At the r2SCAN level, Fr1 La1 Nb2 O7 (P4/mmm) shows a volume of 15.9 Å³ per atom.